{"compound": "SrPt2Al", "space_group": "R-3m", "method": "DFT (PBEsol)", "Debye temperature from elastic constants [K]": 219.6}
{"compound": "O1-nickel(IV) oxide", "space_group": "P-3m1", "method": "SevenNet-0+D3(BJ) (machine-learned potential)", "lowest optical phonon frequency at Γ (imaginary shown as negative) [1/cm]": 361.2}
{"compound": "Ti6ZnTe2", "space_group": "P-62m", "method": "PET-OMAD-S (machine-learned potential)", "remark": "without LO-TO splitting", "highest Γ-point phonon frequency [1/cm]": 311}
{"compound": "GdSnAl3", "space_group": "I4mm", "method": "DFT (PBEsol)", "magnetic moment per atom [μB/atom]": 1.39}
{"compound": "In2BNP2", "space_group": "Cm", "method": "MACE-MPA-0 (machine-learned potential)", "lowest optical phonon frequency at Γ (imaginary shown as negative) [1/cm]": 67.36}
{"compound": "BaMgBiF", "space_group": "P4/nmm", "method": "r2SCAN meta-GGA", "electron band mass [mₑ]": 0.34}
{"compound": "Cu3PS4", "space_group": "Pmn21", "system": "-0.5% biaxial strain in the (010) plane", "method": "B3PW91", "theoretical lowest direct band-gap energy E_dir [eV]": 2.728}
{"compound": "BaSnZnSb2", "space_group": "Cmc21", "system": "at 2 GPa", "method": "DFT (PBEsol)", "remark": "without LO-TO splitting", "highest Γ-point phonon frequency [1/cm]": 168}
{"compound": "Ti3Mo2", "space_group": "R-3m", "method": "LAK", "ΔHf [eV atom⁻¹]": -0.09}
{"compound": "Mg2Sn2P3As", "space_group": "C2", "system": "+2.25% biaxial strain in the (001) plane", "method": "SOGGA", "volume [Å³ per atom]": 25.8}
{"compound": "LiZnPO4", "space_group": "I-4", "system": "-0.5% uniaxial strain along [100]", "method": "r2SCAN meta-GGA", "static εr": 5.5}
{"compound": "changchengite (IrBiS)", "method": "PET-MAD-S 1.6 (machine-learned potential)", "ΔHf [eV atom⁻¹]": -0.36}
{"compound": "Zr2BTe", "space_group": "R-3m", "method": "r2SCAN meta-GGA", "ΔHf [eV atom⁻¹]": -0.89}
{"compound": "CaBiS3", "space_group": "C2/m", "system": "on the lattice of CaBiSe3", "method": "HSE06 hybrid DFT", "remark": "doubtful: it relaxed to a cell whose proportions differ from the given one's by over 8%; without LO-TO splitting", "highest Γ-point phonon frequency [1/cm]": 452}
{"compound": "CuAsS2", "space_group": "Pnma", "method": "DFT-LDA", "remark": "doubtful: it includes the strain energy of another functional's geometry", "ΔHf [eV atom⁻¹]": -0.29}
{"compound": "Mg2Cd2ZnSe5", "space_group": "Imm2", "method": "HSE06 hybrid DFT", "transverse wave speed cT in a polycrystalline solid [km s⁻¹]": 2.020, "Debye temperature from elastic constants [K]": 225.9}
{"compound": "TiNb3Cu2Al6", "space_group": "R3m", "method": "r2SCAN meta-GGA", "ρ_calc [g/cm3]": 5.655, "average nearest-neighbor distance ⟨dNN⟩ [angstrom]": 2.614, "unit-cell parameter a [angstrom]": 5.126, "c-axis length [angstrom]": 23.83, "mean interatomic distance between niobium and its 16 nearest neighbouring atoms [angstrom]": 2.988, "mean interatomic distance between titanium and its 16 nearest neighbouring atoms [angstrom]": 2.988}
{"compound": "SrCa2Te3", "space_group": "P-3m1", "method": "DFT (PBEsol)", "static εr": 12.2}
{"compound": "Cr2InGaO6", "space_group": "Pm", "method": "r2SCAN meta-GGA", "remark": "doubtful: the cells may differ in a second way, such as a distortion that only some of them made, so their differences needn't come from the stated change", "lowest optical phonon frequency at Γ (imaginary shown as negative) [1/cm]": 99.05}
{"compound": "HgTe", "space_group": "P3221", "method": "r2SCAN meta-GGA", "remark": "doubtful", "mean clamped-ion dielectric constant": 12.20, "static refractive index n(0) averaged over directions": 3.493, "expt.": "HgTe (F-43m): refractive index 3.7; HgTe (zincblende, F-43m): electronic permittivity 15 (300 K)"}
{"compound": "Ag2PbCdCl6", "space_group": "R3", "method": "DFT (PBEsol)", "lowest optical phonon frequency at Γ (imaginary shown as negative) [1/cm]": 39.94}
{"compound": "Mg3ZnO4", "space_group": "P4/mmm", "system": "-4.5% uniaxial strain along [100]", "method": "DFT (PBEsol)", "strain-induced change in total energy [meV atom⁻¹]": 19.19, "uniaxial tensile stress (negative in compression) [GPa]": -14.49}
{"compound": "bismuth oxyselenide (Bi2O2Se)", "space_group": "I4/mmm", "system": "at 7.5 GPa", "method": "HSE06 hybrid DFT", "theoretical lowest direct band-gap energy E_dir [eV]": 2.334}
{"compound": "PoCl", "space_group": "C2/m", "system": "+2.25% biaxial strain in the (001) plane", "method": "HSE06+D3(BJ)", "theoretical lowest direct band-gap energy E_dir [eV]": 0.964}
{"compound": "NaOsF6", "space_group": "R-3m", "method": "DFT-LDA", "theoretical band gap [eV]": 0.71}
{"compound": "Y2CuAgC", "space_group": "P4/mmm", "method": "PET-OMAD-S (machine-learned potential)", "volume [Å³ per atom]": 18.4}
{"compound": "VMo", "space_group": "Pm-3m", "method": "GW (G0W0 from PBE)", "average DOS within approximately ±0.2 eV of the Fermi level [states/eV per atom]": 0.863, "avg. Fermi velocity vF [10⁵ m/s]": 5.442}
{"compound": "Zr4CN3", "space_group": "Pmmm", "method": "DFT-LDA", "average DOS within approximately ±0.2 eV of the Fermi level [states/eV per atom]": 0.308}
{"compound": "V5Os", "space_group": "Cmmm", "method": "HSE03+SOC", "theoretical band gap [eV]": 0.00}
{"compound": "ZnSnSbP", "space_group": "Cc", "method": "B3LYP", "theoretical band gap [eV]": 0.79}
{"compound": "BaMgAl3", "space_group": "I-4m2", "method": "optB88-vdW", "ΔHf [eV atom⁻¹]": -0.35}
{"compound": "Cs2TlTaSe4", "space_group": "I-42m", "method": "MACE-MPA-0+D3(BJ) (machine-learned potential)", "volume [Å³ per atom]": 35.2}